At the r²SCAN level, chalcopyrite ZnSiP₂ (I4̄2d) (+1% biaxial strain in the (100) plane) shows an energy relative to the unstrained structure of 1.668 meV/atom and an average in-plane normal stress (+ tensile, − compressive) of 1.573 GPa.
At the PET-OMat-S (machine-learned potential) level, Ga3In2Bi5 (I-4m2) (+2.4% biaxial strain in the (100) plane, other dimensions held) shows an energy relative to the unstrained structure of 9.308 meV/atom and an average in-plane normal stress (+ tensile, − compressive) of 1.642 GPa.
According to CHGNet 0.3.0 (machine-learned potential), FeTaF₆ (Fm3̄m) (+2% uniaxial strain along [001], other dimensions held) has an energy relative to the unstrained structure of 2.542 meV/atom and an applied uniaxial stress (σ > 0 for tension) of 2.268 GPa.
According to optPBE-vdW, CdZnSSe (Pmm2) (+2.4% biaxial strain in the (001) plane, other dimensions held) has an energy relative to the unstrained structure of 8.810 meV/atom and an average in-plane normal stress (+ tensile, − compressive) of 2.475 GPa.
According to r²SCAN, La2GeMoO8 (I-4) (+2.4% biaxial strain in the (001) plane) has an energy relative to the unstrained structure of 10.73 meV/atom and an average in-plane normal stress (+ tensile, − compressive) of 5.070 GPa.
According to WC, BaSrAl₂Ga₂O₈ (P3̄) (+1% biaxial strain in the (0001) plane, other dimensions held) has an energy relative to the unstrained structure of 2.278 meV/atom and an average in-plane normal stress (+ tensile, − compressive) of 2.528 GPa.
According to PET-OMAD-S (machine-learned potential), zircon-type YVO₄ (+1.5% uniaxial strain along [001]) has an energy relative to the unstrained structure of 2.247 meV/atom and an applied uniaxial stress (σ > 0 for tension) of 3.582 GPa.
At the PET-OMAD-S (machine-learned potential) level, ZrTi₂AgN (P4/mmm) (+2% uniaxial strain along [110], other dimensions held) shows an energy relative to the unstrained structure of 4.922 meV/atom and an applied uniaxial stress (σ > 0 for tension) of 5.176 GPa.
According to LDA, Ga₃AlAsSb₃ (Pmm2) (+2.4% biaxial strain in the (100) plane) has an energy relative to the unstrained structure of 10.19 meV/atom and an average in-plane normal stress (+ tensile, − compressive) of 2.525 GPa.
According to PBEsol, MgLaCuP₂ (P3m1) (-1.6% biaxial strain in the (11-20) plane) has an energy relative to the unstrained structure of 5.369 meV/atom and an average in-plane normal stress (+ tensile, − compressive) of -2.746 GPa.
At the rigid-ion Morse (force field) level, pseudowollastonite-type SrSiO₃ (-1.6% biaxial strain in the (100) plane) shows an energy relative to the unstrained structure of 2.779 meV/atom and an average in-plane normal stress (+ tensile, − compressive) of -1.848 GPa.
According to vdW-DF3-opt1, hexagonal close-packed Al (+1.6% uniaxial strain along [0001]) (remark: doubtful) has an energy relative to the unstrained structure of 0.908 meV/atom.